First-principles data

crystal & symmetry & case & method & remark & net spin magnetization summed over all B sites [electrons] & net spin magnetization summed over all N sites [electrons] & net spin magnetization summed over all S sites [electrons] \\
\hline
BN & F-43m & S on N's site next to a vacancy of B, charge +1, spin 1/2, about Cs symmetry & HSE06 & may be spin-contaminated & 0.03 & 0.92 & 0.05 \\